crystal, system, theory, remark, result
clean (111) facet of Cu, "reaction Hf(NEtMe)4 → C12H31HfN4* + H* (by C-H scission; Hf(NEtMe)4 = tetrakis(ethylmethylamido)hafnium) at a full inhibitor layer of pyridine (bound by pyridine → C5H4N* + ½ H2; 4.7 per nm²), less one molecule per cell,, 1.48 nm² supercell, gas pressure 10 Pa", transition-state theory on optB88-vdW//r2SCAN+rVV10, not checked against measurements; assumes that the H is carried off; with estimated vibrations, "log10 of the site-normalized net reaction rate in s⁻¹ at 150 °C, with competing channels neglected -11.6; log10 of the site-normalized net reaction rate in s⁻¹ at 250 °C, with competing channels neglected -10.2; log10 of the site-normalized net reaction rate in s⁻¹ at 350 °C, with competing channels neglected -9.2"
clean (110) facet of W, "reaction [C6H5N]H* + Mo(NMe2)4 → [C6H5N]Mo(NMe2)3* + HNMe2 (Mo(NMe2)4 = tetrakis(dimethylamido)molybdenum) at a full inhibitor layer of aniline (bound by aniline → C6H6N* + ½ H2; 2.0 per nm²), 1.48 nm² supercell, gas pressure 10 Pa", transition-state theory on optB88-vdW//r2SCAN+rVV10, not checked against measurements; with estimated vibrations, "log10 of the site-normalized net reaction rate in s⁻¹ at 150 °C, with competing channels neglected -6.4; log10 of the site-normalized net reaction rate in s⁻¹ at 250 °C, with competing channels neglected -6.4; log10 of the site-normalized net reaction rate in s⁻¹ at 350 °C, with competing channels neglected -6.3"
clean (110) facet of Mo, "reaction MoCl5 → MoCl4* + Cl* at a full inhibitor layer of p-toluidine (bound by toluidine → C7H8N* + ½ H2; 2.0 per nm²), less one molecule per cell,, 1.54 nm² supercell, gas pressure 10 Pa", transition-state theory on r2SCAN+rVV10, not checked against measurements; an upper limit; other bonds change too; with estimated vibrations, "log10 of the site-normalized net reaction rate in s⁻¹ at 250 °C, with competing channels neglected 4.1; log10 of the site-normalized net reaction rate in s⁻¹ at 400 °C, with competing channels neglected 4.1; log10 of the site-normalized net reaction rate in s⁻¹ at 550 °C, with competing channels neglected 4.0"
a-Al₂O₃ slab with 7.2 surface OH per nm², "reaction [C8H17S]* + MoO2Cl2 → Cl* + [C8H17S]MoO2Cl at a full inhibitor layer of 1-octanethiol (bound by OctSH + OH* → C8H17S* + H2O; 4.5 per nm²), less one molecule per cell,, 1.11 nm² supercell, gas pressure 10 Pa", transition-state theory on rev-vdW-DF2//r2SCAN+rVV10, "not checked against measurements; from a constrained structure, not a true saddle; one patch of a glass that a learned potential made; the slab has a lower form; the true top may be higher; with estimated vibrations", "log10 of the site-normalized net reaction rate in s⁻¹ at 250 °C, with competing channels neglected 0.9; log10 of the site-normalized net reaction rate in s⁻¹ at 400 °C, with competing channels neglected 0.6; log10 of the site-normalized net reaction rate in s⁻¹ at 550 °C, with competing channels neglected 0.5"
bare Ru(0001), "reaction Ta(NtBu)(NMe2)3 → C10H26N4Ta* + H* (by C-H scission; Ta(NtBu)(NMe2)3 = (tert-butylimido)tris(dimethylamido)tantalum) at a full inhibitor layer of (dimethylamino)trimethylsilane (bound by SiMe3(NMe2) → SiC5H14N* + ½ H2; 1.9 per nm²), 1.57 nm² cell, gas at 10 Pa", transition-state theory on optB88-vdW//r2SCAN+rVV10, "not checked against measurements; an unconfirmed saddle; assumes that the H is carried off; the inhibitors move aside, over an unknown barrier; with estimated vibrations", "log10 of the site-normalized net reaction rate in s⁻¹ at 150 °C, with competing channels neglected -11.3; log10 of the site-normalized net reaction rate in s⁻¹ at 250 °C, with competing channels neglected -10.5; log10 of the site-normalized net reaction rate in s⁻¹ at 350 °C, with competing channels neglected -9.9"
a-SiO₂ slab with 4.1 surface OH per nm², "reaction [C2H3O2]* + HfCpCl3 → Cl* + [C2H3O2]Hf(C5H5)Cl2 (HfCpCl3 = trichloro(cyclopentadienyl)hafnium) at a full inhibitor layer of acetic acid (bound by AcOH + OH* → C2H3O2* + H2O; 3.4 per nm²), 1.45 nm² supercell, gas pressure 10 Pa", transition-state theory on optB88-vdW//r2SCAN+rVV10, not checked against measurements; an unconfirmed saddle; one patch of a glass that a learned potential made; the slab has a lower form; with estimated vibrations, "log10 of the site-normalized net reaction rate in s⁻¹ at 150 °C, with competing channels neglected -3.3; log10 of the site-normalized net reaction rate in s⁻¹ at 250 °C, with competing channels neglected -3.2; log10 of the site-normalized net reaction rate in s⁻¹ at 350 °C, with competing channels neglected -3.1"
clean TiN(100) surface, "reaction Ru(chd)(CO)3 → C9H7O3Ru* + H* (by C-H scission, on the surface's metal atoms; Ru(chd)(CO)3 = tricarbonyl(1,3-cyclohexadiene)ruthenium) at a full inhibitor layer of acetylacetone (enol) (bound by Hacac → C5H7O2* + ½ H2; 3.4 per nm²), less one molecule per cell,, 1.78 nm² supercell, gas pressure 10 Pa", transition-state theory on r2SCAN+rVV10, "not checked against measurements; from a constrained structure, not a true saddle; its electronic state is in doubt; the final products' energy is unknown; with estimated vibrations", "log10 of the site-normalized net reaction rate in s⁻¹ at 150 °C, with competing channels neglected -18.3; log10 of the site-normalized net reaction rate in s⁻¹ at 250 °C, with competing channels neglected -15.2; log10 of the site-normalized net reaction rate in s⁻¹ at 350 °C, with competing channels neglected -13.0"
hydroxylated monoclinic ZrO₂ (1̄11) surface with a bridging OH density of 4.5 nm⁻², "reaction Si(nPr)(OMe)3 → Si(nPr)(OMe)2* + OMe* (Si(nPr)(OMe)3 = trimethoxy(propyl)silane), 1.33 nm² supercell, gas pressure 10 Pa", transition-state theory on optB88-vdW//r2SCAN+rVV10, "r2SCAN+rVV10 missed its lab check on sticking probabilities; includes a rearrangement of the surface; the product can fall back, so it assumes a further step that takes 1 s; with estimated vibrations", "log10 of the site-normalized net reaction rate in s⁻¹ at 150 °C, with competing channels neglected -3.5; log10 of the site-normalized net reaction rate in s⁻¹ at 250 °C, with competing channels neglected -3.7; log10 of the site-normalized net reaction rate in s⁻¹ at 350 °C, with competing channels neglected -6.2; log10 of the site-normalized net reaction rate in s⁻¹ at 450 °C, with competing channels neglected -8.1"
amorphous Si₃N₄ with surface densities of 4.3 NH₂ and 4.3 NH per nm², "reaction NH2* + tBuCOOH → O2CtBu* + NH3 (tBuCOOH = pivalic acid), 1.16 nm² supercell, gas pressure 10 Pa", transition-state theory on HSE06-D3(BJ)//r2SCAN+rVV10, r2SCAN+rVV10 missed its lab check on sticking probabilities; its edge-sharing tetrahedra may be unusually reactive; one patch of a glass that a learned potential made; the slab has a lower form, "log10 of the site-normalized net reaction rate in s⁻¹ at 150 °C, with competing channels neglected 1.3; log10 of the site-normalized net reaction rate in s⁻¹ at 250 °C, with competing channels neglected 0.9; log10 of the site-normalized net reaction rate in s⁻¹ at 350 °C, with competing channels neglected 0.7; log10 of the site-normalized net reaction rate in s⁻¹ at 450 °C, with competing channels neglected 0.5"
Cl-covered Si₀.₅Ge₀.₅(100)-(2×1) in which both atoms of every dimer carry one Cl each, "reaction Cl* + SiH2Cl2 → H* + SiHCl3, 1.22 nm² supercell, gas pressure 10 Pa", transition-state theory on optB88-vdW//r2SCAN+rVV10, r2SCAN+rVV10 missed its lab check on sticking probabilities; one random arrangement of the alloy, "log10 of the site-normalized net reaction rate in s⁻¹ at 150 °C, with competing channels neglected -12.0; log10 of the site-normalized net reaction rate in s⁻¹ at 250 °C, with competing channels neglected -9.7; log10 of the site-normalized net reaction rate in s⁻¹ at 350 °C, with competing channels neglected -8.1; log10 of the site-normalized net reaction rate in s⁻¹ at 450 °C, with competing channels neglected -6.9"
Cu2O(100) with 5.6 bridging OH per nm² (a model of copper's native oxide), "reaction O-H* + Ru(tmm)(CO)3 → O-Ru(CO)3(tmm·H)* (Ru(tmm)(CO)3 = tricarbonyl(trimethylenemethane)ruthenium) at a full inhibitor layer of acetic acid (bound by AcOH + OH* → C2H3O2* + H2O; 5.6 per nm²), less one molecule per cell,, 1.43 nm² cell, gas at 10 Pa", transition-state theory on optB88-vdW//r2SCAN+rVV10, "not checked against measurements; other bonds change too; the product can fall back, so it assumes a further step that takes 1 s; with estimated vibrations", "log10 of the site-normalized net reaction rate in s⁻¹ at 150 °C, with competing channels neglected -22.4; log10 of the site-normalized net reaction rate in s⁻¹ at 250 °C, with competing channels neglected -20.8; log10 of the site-normalized net reaction rate in s⁻¹ at 350 °C, with competing channels neglected -19.6"
a-Ta₂O₅ slab with 4.7 surface OH per nm², "reaction [C4H9S]* + MoCl5 → Cl* + [C4H9S]MoCl4 at a full inhibitor layer of butanethiol (bound by BuSH + OH* → C4H9S* + H2O; 3.1 per nm²), less one molecule per cell,, 1.27 nm² supercell, gas pressure 10 Pa", transition-state theory on r2SCAN+rVV10, not checked against measurements; one patch of a glass that a learned potential made; the slab has a lower form; with estimated vibrations, "log10 of the site-normalized net reaction rate in s⁻¹ at 250 °C, with competing channels neglected 4.1; log10 of the site-normalized net reaction rate in s⁻¹ at 400 °C, with competing channels neglected 4.1; log10 of the site-normalized net reaction rate in s⁻¹ at 550 °C, with competing channels neglected 4.0"
amorphous HfO2 with 6.7 OH per nm², "reaction Hf(MeCp)2Me2 → Hf(MeCp)2Me* + Me* (Hf(MeCp)2Me2 = dimethylbis(methylcyclopentadienyl)hafnium), 1.19 nm² cell, gas at 10 Pa", transition-state theory on HSE06-D3(BJ)//r2SCAN+rVV10, "r2SCAN+rVV10 missed its lab check on sticking probabilities; a lower path may exist; crowded by its periodic images; one patch of a glass that a learned potential made; other bonds change too; the product can fall back, so it assumes a further step that takes 1 s; with estimated vibrations", "log10 of the site-normalized net reaction rate in s⁻¹ at 150 °C, with competing channels neglected -6.8; log10 of the site-normalized net reaction rate in s⁻¹ at 250 °C, with competing channels neglected -4.2; log10 of the site-normalized net reaction rate in s⁻¹ at 350 °C, with competing channels neglected -4.8; log10 of the site-normalized net reaction rate in s⁻¹ at 450 °C, with competing channels neglected -6.3"
clean (0001) facet of Co, "reaction Ru(tmm)(CO)3 → Ru(tmm)(CO)2* + CO* (Ru(tmm)(CO)3 = tricarbonyl(trimethylenemethane)ruthenium) at a full inhibitor layer of aniline (bound by aniline → C6H6N* + ½ H2; 2.0 per nm²), less one molecule per cell,, 1.47 nm² supercell, gas pressure 10 Pa", transition-state theory on rev-vdW-DF2//r2SCAN+rVV10, "not checked against measurements; from a constrained structure, not a true saddle; with estimated vibrations", "log10 of the site-normalized net reaction rate in s⁻¹ at 150 °C, with competing channels neglected 4.2; log10 of the site-normalized net reaction rate in s⁻¹ at 250 °C, with competing channels neglected 4.2; log10 of the site-normalized net reaction rate in s⁻¹ at 350 °C, with competing channels neglected 4.1"
a-TiO₂ slab with 4.1 surface OH per nm², "reaction Ru(tmm)(CO)3 → Ru(tmm)(CO)2* + CO (Ru(tmm)(CO)3 = tricarbonyl(trimethylenemethane)ruthenium) at a full inhibitor layer of bis(dimethylamino)dimethylsilane (bound by SiMe2(NMe2)2 + H* → SiC4H12N* + C2H7N; 2.0 per nm²), 1.46 nm² supercell, gas pressure 10 Pa", transition-state theory on r2SCAN+rVV10, not checked against measurements; one patch of a glass that a learned potential made; with estimated vibrations, "log10 of the site-normalized net reaction rate in s⁻¹ at 150 °C, with competing channels neglected -16.7; log10 of the site-normalized net reaction rate in s⁻¹ at 250 °C, with competing channels neglected -13.7; log10 of the site-normalized net reaction rate in s⁻¹ at 350 °C, with competing channels neglected -11.6"